NNaO (space group C2/m), gap: G0W0 by G0W0@r2SCAN => theoretical minimum direct G0W0 band gap without excitonic effects 5.70 eV